Simulation summary

When titanium orthosilicate in I4̄m2 is calculated with PBEsol, the average volume per atom is 20.6 Å^3/atom.

When intermetallic Pd₅Zn in Cmmm is calculated with PET-OMat-S (machine-learned potential), the isotropic shear modulus μ (Hill approximation) is 39.22 GPa, the VRH-averaged elastic modulus E is 108.4 GPa, the isotropic Poisson ratio (VRH) is 0.382, the polycrystalline longitudinal sound velocity is 4.327 km/s, the transverse sound velocity v_t of the polycrystalline aggregate is 1.890 km/s and the Θ_D (elastic) is 257.3 K.

We ran LDA+U on Li3PSe4 in I-42m and found that its Θ_D (elastic) is 192.8 K.

When HgBe₂SSe₂ in P3m1 is calculated with PBEsol, the average volume per atom is 19.3 Å^3/atom.

We ran HSE06 on intermetallic CaMgGa₂Al in I4̄m2 and found that its calculated band gap E_g is 0.00 eV.

We ran WC on Ba₃OSe₂ in P3̄m1 (lattice fixed to that of Ba₃OS₂) and found that its calculated band gap E_g is 1.52 eV.

We ran HSE06 on Ga₃In₂N₄Sb in Imm2 and found that its calculated band gap E_g is 0.00 eV.

When ordered Ti₃In₀.₅Ga₀.₅ in P6̄m2 is calculated with PBEsol, the bulk modulus B is 123 GPa.